Task: estimate the DFT (r2SCAN) result for YSbSe₃ (Pnma).
Answer: high-frequency dielectric constant ε∞ 10.86

Task: estimate the r2SCANh result for Ruddlesden-Popper Ba₂ZrO₄.
Answer: high-frequency dielectric constant ε∞ 3.98, frequency of the lowest Γ-point optical mode 84 cm⁻¹ and frequency of the highest optical mode at the Γ point (LO–TO splitting included) 652 cm⁻¹

Task: estimate the HSE06, on the structure from r2SCAN+U result for pyroxene CaMnGe₂O₆.
Answer: high-frequency dielectric constant ε∞ 3.32

In experiments on HfSiO4 (phase not stated), the electronic permittivity is 3.8.
Task: estimate the DFT (r2SCAN) result for HfSiO₄ (I4₁/amd).
Answer: high-frequency dielectric constant ε∞ 3.71, min. optical phonon freq. 144 cm⁻¹ and frequency of the highest optical mode at the Γ point (LO–TO splitting included) 1110 cm⁻¹

Q: What does r2SCAN0 give for Lu₂CdO₄ (Fd3̄m)?
A: The high-frequency dielectric constant ε∞ is 3.56, the frequency of the lowest Γ-point optical mode is 61 cm⁻¹ and the frequency of the highest optical mode at the Γ point (LO–TO splitting included) is 612 cm⁻¹.

Task: estimate the r2SCANh result for SrTi₂O₅ (Pnma).
Answer: high-frequency dielectric constant ε∞ 4.06, frequency of the lowest Γ-point optical mode 55 cm⁻¹ and frequency of the highest optical mode at the Γ point (LO–TO splitting included) 942 cm⁻¹

Task: estimate the DFT (r2SCAN) result for wolframite-type ScTaO₄.
Answer: high-frequency dielectric constant ε∞ 4.67, frequency of the lowest Γ-point optical mode 115 cm⁻¹, frequency of the highest optical mode at the Γ point (LO–TO splitting included) 832 cm⁻¹ and mean polar phonon frequency 273 cm⁻¹

Q: What does DFT (r2SCAN) give for NbCoGe (F4̄3m)?
A: The high-frequency dielectric constant ε∞ is 20.47, the frequency of the lowest Γ-point optical mode is 233 cm⁻¹, the frequency of the highest optical mode at the Γ point (LO–TO splitting included) is 349 cm⁻¹ and the mean polar phonon frequency is 280 cm⁻¹.

Task: estimate the DFT (PBEsol) result for K3ScV2O8 (P-3m1).
Answer: high-frequency dielectric constant ε∞ 3.62, frequency of the lowest Γ-point optical mode 41 cm⁻¹, frequency of the highest optical mode at the Γ point (LO–TO splitting included) 995 cm⁻¹ and negative-permittivity bandwidth in the 770–1250 cm⁻¹ range 50.1 cm⁻¹

Q: What does DFT (r2SCAN) give for wakefieldite (YVO₄)?
A: The high-frequency dielectric constant ε∞ is 3.96, the frequency of the lowest Γ-point optical mode is 92 cm⁻¹ and the frequency of the highest optical mode at the Γ point (LO–TO splitting included) is 967 cm⁻¹.

Task: estimate the DFT (r2SCAN) result for Al2Si2O7 (C2/c).
Answer: high-frequency dielectric constant ε∞ 2.71, frequency of the lowest Γ-point optical mode 130 cm⁻¹ and frequency of the highest optical mode at the Γ point (LO–TO splitting included) 1182 cm⁻¹

Task: estimate the r2SCANh result for double perovskite Sr₂CaTeO₆.
Answer: high-frequency dielectric constant ε∞ 3.32, frequency of the lowest Γ-point optical mode 92 cm⁻¹ and frequency of the highest optical mode at the Γ point (LO–TO splitting included) 752 cm⁻¹

Task: estimate the r2SCAN0 result for LaYO₂(O₂) (Cm).
Answer: high-frequency dielectric constant ε∞ 3.61, frequency of the lowest Γ-point optical mode 121 cm⁻¹ and frequency of the highest optical mode at the Γ point (LO–TO splitting included) 962 cm⁻¹

Q: What does r2SCAN0 give for CaB2O4 (Pbcn)?
A: The high-frequency dielectric constant ε∞ is 2.58, the frequency of the lowest Γ-point optical mode is 77 cm⁻¹ and the frequency of the highest optical mode at the Γ point (LO–TO splitting included) is 1654 cm⁻¹.

Q: What does hybrid DFT (HSE06) give for SnO(SO4) (C2/c)?
A: The high-frequency dielectric constant ε∞ is 2.76, the frequency of the lowest Γ-point optical mode is 48 cm⁻¹ and the frequency of the highest optical mode at the Γ point (LO–TO splitting included) is 1270 cm⁻¹.

Task: estimate the DFT (r2SCAN) result for CaAl₂O₄ (P2₁).
Answer: high-frequency dielectric constant ε∞ 2.79

Task: estimate the hybrid DFT (HSE06) result for alpha-SrTa₂O₆.
Answer: high-frequency dielectric constant ε∞ 4.18, frequency of the lowest Γ-point optical mode 42 cm⁻¹ and frequency of the highest optical mode at the Γ point (LO–TO splitting included) 926 cm⁻¹

Q: What does DFT (r2SCAN) give for Ba₄Sr₂Lu₃Bi₃O₁₈ (Cm)?
A: The high-frequency dielectric constant ε∞ is 4.54, the frequency of the lowest Γ-point optical mode is 10 cm⁻¹, the frequency of the highest optical mode at the Γ point (LO–TO splitting included) is 687 cm⁻¹ and the lowest polar transverse optical phonon frequency ωTO is 10 cm⁻¹.

Task: estimate the DFT (r2SCAN) result for NaInTe₂ (I4̄2d).
Answer: high-frequency dielectric constant ε∞ 5.73

Task: estimate the r2SCANh result for Li3La5Ti6Nb2O26 (P2).
Answer: high-frequency dielectric constant ε∞ 4.72, frequency of the lowest Γ-point optical mode -33 cm⁻¹ and frequency of the highest optical mode at the Γ point (LO–TO splitting included) 936 cm⁻¹

Task: estimate the DFT (r2SCAN) result for zinc-blende GeSi.
Answer: high-frequency dielectric constant ε∞ 12.95, frequency of the lowest Γ-point optical mode 416 cm⁻¹ and frequency of the highest optical mode at the Γ point (LO–TO splitting included) 416 cm⁻¹

Q: What does r2SCANh give for tetragonal spinel LiZnNbO₄?
A: The high-frequency dielectric constant ε∞ is 4.00, the frequency of the lowest Γ-point optical mode is 91 cm⁻¹ and the frequency of the highest optical mode at the Γ point (LO–TO splitting included) is 854 cm⁻¹.

Task: estimate the DFT (r2SCAN) result for MgGa₂SiN₄ (I4̄2m).
Answer: high-frequency dielectric constant ε∞ 4.77

Q: What does DFT (r2SCAN) give for monoclinic ZnAs₂?
A: The high-frequency dielectric constant ε∞ is 11.45, the frequency of the lowest Γ-point optical mode is 54 cm⁻¹, the frequency of the highest optical mode at the Γ point (LO–TO splitting included) is 271 cm⁻¹ and the mean polar phonon frequency is 150 cm⁻¹.

Q: What does DFT (r2SCAN) give for Sc₂TiO₅ (Cmc2₁)?
A: The high-frequency dielectric constant ε∞ is 4.40, the frequency of the lowest Γ-point optical mode is 113 cm⁻¹, the frequency of the highest optical mode at the Γ point (LO–TO splitting included) is 856 cm⁻¹ and the mean polar phonon frequency is 267 cm⁻¹.

Q: What does DFT (r2SCAN) give for Sm₃AlS₆ (Cmc2₁)?
A: The high-frequency dielectric constant ε∞ is 5.76, the frequency of the lowest Γ-point optical mode is 69 cm⁻¹, the frequency of the highest optical mode at the Γ point (LO–TO splitting included) is 474 cm⁻¹ and the mean polar phonon frequency is 176 cm⁻¹.

Q: What does DFT (r2SCAN) give for MgCd₂Se₂S (Cmc2₁)?
A: The high-frequency dielectric constant ε∞ is 5.26, the frequency of the lowest Γ-point optical mode is 41 cm⁻¹ and the frequency of the highest optical mode at the Γ point (LO–TO splitting included) is 364 cm⁻¹.

Q: What does r2SCANh give for TlSmTe2 (R-3m)?
A: The high-frequency dielectric constant ε∞ is 8.35, the frequency of the lowest Γ-point optical mode is 41 cm⁻¹ and the frequency of the highest optical mode at the Γ point (LO–TO splitting included) is 160 cm⁻¹.

Q: What does r2SCANh give for K₄LiNb₅O₁₅ (Pm)?
A: The high-frequency dielectric constant ε∞ is 4.48, the frequency of the lowest Γ-point optical mode is -53 cm⁻¹ and the frequency of the highest optical mode at the Γ point (LO–TO splitting included) is 932 cm⁻¹.

Q: What does r2SCANh give for pyrochlore Tb₂Sn₂O₇?
A: The high-frequency dielectric constant ε∞ is 3.87, the frequency of the lowest Γ-point optical mode is 62 cm⁻¹ and the frequency of the highest optical mode at the Γ point (LO–TO splitting included) is 760 cm⁻¹.

Q: What does hybrid DFT (HSE06) give for fergusonite LuNbO4 (C2/c)?
A: The high-frequency dielectric constant ε∞ is 4.30, the frequency of the lowest Γ-point optical mode is 111 cm⁻¹ and the frequency of the highest optical mode at the Γ point (LO–TO splitting included) is 862 cm⁻¹.

Task: estimate the DFT (r2SCAN) result for Cd₅OS₄ (I4̄).
Answer: high-frequency dielectric constant ε∞ 5.71